With DFT-r2SCAN, we obtain for a neutral O vacancy (V_{O}) in cubic Ir2O7Sc2 [Fd-3m] (O-rich) a formation energy E_f of 3.2 eV.
With DFT-r2SCAN, we obtain for a neutral O vacancy (V_{O}) in 1:2 ordered perovskite barium nickel niobate (O-rich) a formation energy E_f of 5.7 eV.
With DFT-r2SCAN, we obtain for a neutral Mg vacancy (V_{Mg}) in monoclinic Li2MgGeO4 (lithium magnesium germanate) [Pc] (Mg-rich) a formation energy E_f of 9.7 eV.
Calculations on a neutral Te vacancy (V_{Te}) in trigonal GST147 (Te-rich) with r2SCAN+rVV10 yield a formation energy E_f of 1.5 eV.
Calculations on a neutral S vacancy (V_{S}) in cubic CdS4Zn3 [P-43m] (S-rich) with DFT-r2SCAN yield a formation energy E_f of 3.5 eV.
Calculations on a neutral O vacancy in ZnNi4O5 [C2/m] (O-rich) with DFT-r2SCAN yield a formation energy E_f of 3.9 eV.
With DFT-r2SCAN, we obtain for a neutral O vacancy (V_{O}) in cubic KNb2O6Sr [Fm-3m] (O-rich) a formation energy E_f of 6.6 eV.
Calculations on a neutral O vacancy (V_{O}) in monoclinic Ca2O8Ti3 [C2/m] (O-rich) with DFT-HSE06 yield a formation energy E_f of 5.9 eV.
With DFT-r2SCAN, we obtain for a neutral Pd vacancy in La2Pd2Pb [P4/mbm] (Pd-rich) a formation energy E_f of 1.4 eV.
Calculations on a neutral Pd vacancy (V_{Pd}) in cubic Pd2SbSc [Fm-3m] (Pd-rich) with DFT-r2SCAN yield a formation energy E_f of 0.2 eV.
Calculations on a neutral Hg vacancy (V_{Hg}) in orthorhombic Hg2MgSe3 [Imm2] (Hg-rich) with r2SCAN+rVV10 yield a formation energy E_f of 2.3 eV.
With r2SCAN+rVV10, we obtain for a neutral Se vacancy (V_{Se}) in monoclinic AgPd2Se4 [P2/m] (Se-rich) a formation energy E_f of 1.4 eV.
With r2SCAN+U, we obtain for a neutral Fe vacancy (V_{Fe}) in orthorhombic AgFeO6Se2 [Pna2_1] (Fe-rich) a formation energy E_f of 7.0 eV.
With DFT-r2SCAN, we obtain for a neutral Ga vacancy (V_{Ga}) in orthorhombic Ga2InN3 [Cmc2_1] (Ga-rich) a formation energy E_f of 7.6 eV.
With r2SCAN+rVV10, we obtain for a neutral In vacancy (V_{In}) in rhombohedral In2SnTe [R3m] (In-rich) a formation energy E_f of 1.1 eV.
Calculations on a neutral Ga vacancy in Cs3GaSe3 [P21/c] (Ga-rich) with DFT-r2SCAN yield a formation energy E_f of 3.7 eV.
With r2SCANh, we obtain for a neutral Te vacancy (V_{Te}) in cubic Na3SbTe3 [P2_13] (Te-rich) a formation energy E_f of 1.7 eV.
Calculations on a neutral In vacancy in HgIn4Te3 [P2/c] (In-rich) with r2SCAN+rVV10 yield a formation energy E_f of 0.5 eV.
With r2SCAN+rVV10, we obtain for a neutral Cu vacancy (V_{Cu}) in monoclinic Cu2In2S5Zn [Cm] (Cu-rich) a formation energy E_f of 0.3 eV.
With r2SCAN+rVV10, we obtain for a neutral Se vacancy in KLaSiSe4 [P21] (Se-rich) a formation energy E_f of 2.5 eV.
Calculations on a neutral Pd vacancy (V_{Pd}) in orthorhombic CeIn2Pd3 [Pnma] (Pd-rich) with DFT-r2SCAN yield a formation energy E_f of 1.2 eV.
With r2SCAN+rVV10, we obtain for a neutral La vacancy (V_{La}) in triclinic La4SSe7 [P1] (La-rich) a formation energy E_f of 6.9 eV.
Calculations on a neutral Al vacancy (V_{Al}) in monoclinic Al2Ge2O7 [C2/c] (Al-rich) with r2SCAN+rVV10 yield a formation energy E_f of 13.8 eV.
With DFT-r2SCAN, we obtain for a neutral Cu vacancy in CuIn2AsS2 [I-4m2] (Cu-rich) a formation energy E_f of 0.8 eV.